Sn4SbP2 (11-20) surface (R-3m), thickness t = 10.2 Å by r²SCAN → calculated band gap Eg 0.0 eV